First-principles data

Within r²SCAN + T-matrix and Boltzmann transport, interstitial N in 4H-SiC in P63mc (4H polytype, neutral, 1 unpaired electron, 1e20 defects/cm³) (remark: this method missed its lab check; leaves out scattering by the defect's spin or reorientation) is found to have a mean phonon-defect scattering rate (2 THz) of 0.20 ns⁻¹, a mean phonon-defect scattering rate (3 THz) of 1.3 ns⁻¹, a mean phonon-defect scattering rate (4 THz) of 5.9 ns⁻¹, a mean phonon-defect scattering rate (6 THz) of 110 ns⁻¹, a mean phonon-defect scattering rate (8 THz) of 120 ns⁻¹ and a mean phonon-defect scattering rate (12 THz) of 80 ns⁻¹.